DFT results

When isopropoxodimethylaluminium adsorbed on a full inhibitor layer of acetic acid (bound by AcOH + OH* → C2H3O2* + H2O; 3.4 per nm²), less one molecule per cell, on amorphous SiO2 with 4.1×10¹⁴ OH/cm² (1.45 nm² of surface per supercell) is calculated with transition-state theory on optB88-vdW//r2SCAN+rVV10 (remark: not checked against measurements; one patch of a glass that a learned potential made; the slab has a lower form; with estimated vibrations), the Arrhenius activation energy of molecular desorption (250 °C) is 1.42 eV, the log10 of the rate constant of molecular desorption in s⁻¹ (150 °C) is 3.3, the log10 of the rate constant of molecular desorption in s⁻¹ (250 °C) is 6.5 and the log10 of the rate constant of molecular desorption in s⁻¹ (350 °C) is 8.7.